Within DFT-PBEsol, the Hf-Ru-Ni compound Hf2RuNi (P4/mmm) is found to have an energy of formation of -0.59 eV/atom.
Within optB88-vdW, the hafnium titanium oxide HfTi3O8 (C2/m) (+0.75% shear strain between [100] and [010]) is found to have a hole mass (harmonic mean over directions) of 2.471 m_e, an energy relative to the unstrained cell of 0.219 meV/atom and a shear stress of 0.843 GPa.
4H-SiC (-1.5% biaxial strain in the (0001) plane) was studied in DFT-PBEsol, where its lattice constant a equals 3.033 Å, its lattice constant c equals 10.11 Å, its density equals 3.304 g/cm³, its mean distance to the nearest neighbour equals 1.865 Å, its shortest distance from Si to its first shell of neighbours equals 1.864 Å and its longest distance from Si to its first shell of neighbours equals 1.891 Å. Experimentally, unstrained SiC (4-layer polytype, P63mc) has a density of 3.2 g/cm³ (ceramic, sintered, mixed 4H/6H, powder with 1.69 wt% O). Experimentally, unstrained SiC (4H, P63mc) has a = 3.073, c = 10.115 Å.
Within DFT-PBEsol, the potassium silver selenide KAg3Se2 (C2/m) (+1.6% biaxial strain in the (010) plane) (remark: doubtful) is found to have a density of states within about 0.4 eV of the Fermi level of 0.059 states/eV per atom.